{"formula": "CH3CH2OH adsorbed on Mo(110)", "xc": "rev-vdW-DF2", "shortest bond from adsorbate O to surface Mo [Å]": 2.36, "C-H bond length within the adsorbate [Å]": 1.10, "C-C bond length within the adsorbate [Å]": 1.51, "C-O bond length within the adsorbate [Å]": 1.48, "O-H bond length within the adsorbate [Å]": 0.99}